Ru(0001) precovered with one monolayer of H in threefold fcc hollows, reaction HfCp(NMe2)3 → Hf(C5H5)(NMe2)2* + NMe2* (HfCp(NMe2)3 = (cyclopentadienyl)tris(dimethylamido)hafnium), 1.01 nm² supercell by r²SCAN+rVV10 (remark: crowded by its periodic images) => dTS(Hf–N) of the bond cleaved in the reaction 3.19 Å, TS imaginary frequency (lower bound) 35 cm-1
S in place of one Mo atom 2.1 Å below the Mo(110) surface by r²SCAN+rVV10 on rescaled rev-vdW-DF2 geometries (remark: the same calculation in rev-vdW-DF2 missed its lab check on pure metals) => substitution energy of S for Mo (S referenced to gas-phase H₂S minus H₂, Mo to solid Mo) 1.49 eV, energy change on moving the impurity to this site from an equivalent site 4.4 Å below the surface 0.14 eV
low-density non-crystalline InGaZnO₄ (mass density 4.75 g/cm³), O atom (bonded to 1 In, 1 Ga and 2 Zn; 3.98 Å from the defect) at interstitial H (charge -1; as H on metal; nearest metals Ga at 1.7 Å, Zn at 1.8 Å, Ga at 3.1 Å, In at 3.4 Å and In at 3.5 Å) by r²SCAN (remark: not checked against measurements; a learned potential made the glass; usually not the lowest form at this charge; without the cell's charged background, about 0.2 eV higher per unit of positive charge; with the core hole its sign may differ) => initial-state O 1s core-level binding energy shift relative to the O average in the defect-free film -0.62 eV, O 1s binding energy shift without final-state effects, relative to the same atom in the absence of the defect -0.40 eV
single gas-phase pair of neutral P and Cs atoms, lowest electronic state obtained, classical binary collision, repulsive part of the potential only, phosphorus on cesium at rest, incident energy in the lab frame by scalar-relativistic r²SCAN (remark: not checked against measurements) => −(1/N)(dE/dx)_n at E = 123 eV 179 eV Å², −(1/N)(dE/dx)_n at E = 370 eV 311 eV Å², −(1/N)(dE/dx)_n at E = 1233 eV 506 eV Å², −(1/N)(dE/dx)_n at E = 3699 eV 718 eV Å²